{"formula": "bare (111)-oriented iridium surface", "case": "surface Ir atom (bonded to 9 Ir, and to O of the adsorbate; level with the adsorbate-free surface's top heavy atom; one of 2 alike) beside intact adsorbed hexafluoroacetylacetone (enol), coverage 0.98 per nm²", "xc": "r²SCAN on r²SCAN+rVV10 geometries", "Bader charge on Ir in the ground state [e]": 0.07, "final-state partial charge on Ir from Bader analysis, including the charge of the core hole [e]": -0.09, "full span of initial-state Ir 4f7/2 XPS shifts within the set of like atoms (highest − lowest) [eV]": 0.22}